Relaxed structures from a DFT study of the aqueous cleavage of the Si-O bond of Si(CF3)(OH)2-OSiH3 (a cluster model of a low-k film or a silane's monolayer) by F⁻; 3 further explicit waters

They can include metastable forms and fragments. Learned potentials proposed many of the starting structures.

The reactants' complex (1 C, 4 F, 11 H, 6 O and 2 Si atoms, charge -1, singlet), relaxed in B3LYP-D4 in a continuum of water:
24
pbc="F F F"
O -0.62 0.88 -0.827
Si -0.741 0.286 0.668
O 0.616 -0.03 1.463
C -1.759 -1.357 0.542
F -3.017 -1.151 0.055
F -1.925 -1.979 1.742
F -1.193 -2.286 -0.282
O -1.68 1.248 1.568
Si -2.995 2.218 1.779
F 2.693 -0.964 0.512
O 1.751 -2.428 -1.437
O 3.416 0.957 -1.108
O 1.2 0.066 -2.517
H 0.075 0.556 -1.488
H 1.473 -0.424 1.051
H -2.639 3.271 2.757
H -4.118 1.404 2.301
H -3.38 2.835 0.488
H 0.934 -2.834 -1.11
H 2.123 -1.938 -0.654
H 3.261 1.8 -0.657
H 3.196 0.257 -0.434
H 1.323 -0.882 -2.271
H 2.005 0.496 -2.14

The products' complex (1 C, 4 F, 11 H, 6 O and 2 Si atoms, charge -1, singlet), relaxed in B3LYP-D4 in a continuum of water:
24
pbc="F F F"
O -0.653 -0.219 -0.16
Si -0.273 -1.001 -1.595
O -1.32 -0.889 -2.906
C -1.322 -2.583 -0.964
F -2.641 -2.31 -0.685
F -1.376 -3.628 -1.858
F -0.844 -3.154 0.192
O 0.469 2.215 0.472
Si 2.02 2.481 -0.044
F 0.642 0.362 -2.149
O -1.087 -0.747 2.454
O 1.081 -1.996 -1.68
O -0.113 1.734 3.023
H -0.986 -0.663 1.471
H -1.12 -0.16 -3.511
H 1.947 3.052 -1.406
H 2.695 3.445 0.864
H 2.813 1.226 -0.065
H -2.04 -0.846 2.604
H -0.478 0.817 2.918
H -0.265 0.679 -0.046
H 1.884 -1.543 -1.977
H 0.302 2.09 1.451
H 0.665 1.637 3.593

An intermediate (1 C, 4 F, 11 H, 6 O and 2 Si atoms, charge -1, singlet), relaxed in B3LYP-D4 in a continuum of water:
24
pbc="F F F"
O -0.285 1.242 -0.72
Si -0.736 0.904 0.859
O -1.195 2.106 1.94
C -2.64 0.824 0.261
F -3.532 0.508 1.261
F -2.886 -0.112 -0.716
F -3.128 1.998 -0.266
O -0.834 -0.709 1.306
Si 0.223 -1.812 1.91
F 0.906 1.003 1.41
O -0.307 -0.915 -2.456
O 2.366 1.459 -1.451
O 2.348 -1.27 -1.864
H 0.679 1.391 -0.879
H -0.471 2.446 2.485
H -0.501 -3.103 2.011
H 0.704 -1.431 3.262
H 1.395 -1.997 1.017
H -0.918 -1.595 -2.134
H -0.433 -0.149 -1.846
H 2.975 1.698 -0.737
H 2.484 0.485 -1.574
H 2.404 -1.712 -1.002
H 1.381 -1.258 -2.077

A reactant or product on its own (1 C, 3 F, 5 H, 3 O and 2 Si atoms, singlet), relaxed in B3LYP-D4 in a continuum of water:
14
pbc="F F F"
O -0.672 -0.363 -1.924
Si -0.582 0.366 -0.479
O -1.922 1.242 -0.221
O -0.262 -0.714 0.657
Si 0.284 -2.109 1.356
C 0.923 1.573 -0.49
F 0.806 2.54 -1.439
F 1.084 2.221 0.695
F 2.1 0.939 -0.737
H -1.003 0.104 -2.707
H -2.069 1.717 0.612
H -0.634 -2.454 2.463
H 0.298 -3.188 0.341
H 1.651 -1.873 1.873

A reactant or product on its own (1 C, 4 F, 2 H, 2 O and 1 Si atoms, singlet), relaxed in B3LYP-D4 in a continuum of water:
10
pbc="F F F"
O 0.861 1.045 -1.216
Si 0.206 0.548 0.168
O -1.127 1.359 0.541
F 1.29 0.566 1.347
C -0.34 -1.292 0.068
F 0.704 -2.108 -0.228
F -0.871 -1.748 1.229
F -1.274 -1.495 -0.892
H 1.76 0.8 -1.49
H -1.207 2.325 0.472
